First-principles data

Q: What does HSE06 ΔSCF on r²SCAN+rVV10 geometries give for a C atom (in a molecule with no bond to the surface; bonded to 3 H and Si; one of 3 alike) of intact adsorbed SiMe3(NMe2) on Si(100)-(2×1), with one OH and one H on each dimer, and every OH on the same side of the row (coverage 0.85 per nm²) (remark: its lab check passed, but had no case like this)?
A: The core-level C 1s binding energy (from the vacuum level of the adsorbate-free surface, calibrated to one measured line) is 289.18 eV.

Q: What does harmonic transition-state theory on optB88-vdW//rev-vdW-DF2 give for CH$_2$CC* dissociation to CHCC* + H* at the (110) surface of molybdenum (remark: the same calculation in rev-vdW-DF2 missed its lab check on barriers)?
A: The log10 of the forward rate constant in s⁻¹ (200 °C) is 6.9, the log10 of the forward rate constant in s⁻¹ (300 °C) is 8.0, the log10 of the forward rate constant in s⁻¹ (400 °C) is 8.7 and the log10 of the backward rate constant in s⁻¹ (300 °C, per site at unit coverages) is 4.3.

Q: What does RPBE on r²SCAN geometries give for ruthenium diffusion via vacancies in hexagonal WC [P$\bar{6}$m2] (on W's site, paired with a vacancy of W) (remark: the same calculation in r2SCAN missed its lab check)?
A: The activation energy of diffusion at a fixed vacancy concentration is 3.65 eV.

Task: estimate the transition-state theory on rev-vdW-DF2 result for a graphene-supported single Nb adatom (remark: the same calculation in r2SCAN+rVV10 missed its lab check on barriers; assumes that the spin changes freely along the path; functionals disagree on its spin; the prefactor is assumed, and may be tenfold off).
Answer: rate per path of hopping in the easiest direction (25 °C) 4.9e+06 s⁻¹, rate per path of hopping in the easiest direction (100 °C) 1e+08 s⁻¹, rate per path of hopping in the easiest direction (250 °C) 3.6e+09 s⁻¹ and rate per path of hopping in the easiest direction (400 °C) 2.8e+10 s⁻¹